Task: estimate the DFT (r2SCAN) result for sulfur trapped by the gold vacancy in purple plague (Fm-3m) (S next to 8 Al).
Answer: net Bader charge of sulfur -1.83 e and sulfur atomic volume V from Bader partitioning 29.0 Å^3

Q: What does DFT (r2SCAN) give for a defect pair of a calcium substitutional on hafnium and a sulfur substitutional on oxygen in m-hafnium oxide (charge -2, on the O site with 3 Hf at 2.04 to 2.14 Å, atom: S with 4 Hf at 2.37 to 3.13 Å, 8 O at 2.66 to 3.04 Å and 1 Ca at 2.70 Å, part of the defect)?
A: The ground-state Bader charge of S is -1.16 e.

Q: What does DFT (r2SCAN) give for a defect pair of a magnesium substitutional on gallium and a sulfur substitutional on oxygen in β-gallium oxide (charge +1, on the Ga site with 6 O at 1.94 to 2.07 Å and the O site with 3 Ga at 1.84 to 1.94 Å, atom: S with 1 O at 1.70 Å, 2 Ga at 2.24 to 2.38 Å and 1 Mg at 2.68 Å, part of the defect)?
A: The ground-state Bader charge of S is -0.07 e.